Within DFT-PBEsol, Y<sub>2</sub>TaNbO<sub>8</sub> [C2] (-2.25% biaxial strain in the (100) plane) (remark: doubtful) is found to have an electron effective mass of 1.50 m_e.

Within DFT-PBE, lanthanum copper oxytelluride [P4/nmm] (+6.75% shear strain between [110] and [001]) (remark: doubtful) is found to have an electron effective mass of 1.24 m_e.

LuGe<sub>2</sub>TaO<sub>6</sub> [Fm-3m] was studied in DFT-PBE, where its electron effective mass equals 0.28 m_e.

Within DFT-PBEsol, nitratine (nitrate of soda) (at 6 GPa) (remark: doubtful) is found to have an electron effective mass of 2.61 m_e.

Within DFT-PBE, InAlSb2 [R3m] (remark: doubtful: the gap is so narrow that the bands may be inverted) is found to have an electron effective mass of 0.02 m_e.

Within GLLB-SC, HgMg<sub>3</sub>S<sub>3</sub>Se [P3m1] is found to have an electron effective mass of 0.25 m_e.

Within PBE+D3(BJ), NaBH<sub>8</sub>O<sub>7</sub> [P-1] is found to have an electron effective mass of 2.53 m_e.

Within BLYP, LiKH2S2 [P-4m2, No. 115] (pressure: 12 GPa) is found to have an electron effective mass of 0.31 m_e.

Within PBE+D3(BJ), cubic lanthanum aluminium oxide [Pm-3m] (+1% biaxial strain in the (001) plane) is found to have an electron effective mass of 0.55 m_e.

In<sub>4</sub>Al<sub>3</sub>P<sub>3</sub>As<sub>4</sub> [R3m] (+0.5% biaxial strain in the (0001) plane) was studied in DFT-PBEsol, where its electron effective mass equals 0.05 m_e.

Within DFT-PBEsol, NaCaBO3 [C2/c] is found to have an electron effective mass of 0.52 m_e.

Within PBE+D3(BJ), In4Se3S [P-6m2] is found to have an electron effective mass of 0.08 m_e.

W<sub>2</sub>MoO<sub>9</sub> [Cmmm] (-4.5% biaxial strain in the (010) plane) was studied in DFT-PBEsol (remark: doubtful: the gap is so narrow that the bands may be inverted), where its electron effective mass equals 0.21 m_e.

TiSiC<sub>2</sub> [P3m1] (+2.4% biaxial strain in the (0001) plane) was studied in DFT (LDA) (remark: doubtful), where its electron effective mass equals 0.28 m_e.

magnesium zirconium trioxide [P4mm] was studied in DFT-PBE, where its electron effective mass equals 0.46 m_e.

Within DFT-PBEsol, an atomically thin sheet of BiSbTe<sub>3</sub> (+3% biaxial strain in its plane) is found to have an electron effective mass of 0.08 m_e.